TASK predicts that an N vacancy near the interface of SiO2 on Si3N4 (1.8 Å into the amorphous Si3N4 from interface 1) (remark: one site in one model; shallow levels aren't counted; the defect moves or rebonds away from this site) has a q(EF = E_VBM), a-Si3N4 of 1 e and a stable charge state at the CBM of amorphous Si3N4 of -1 e.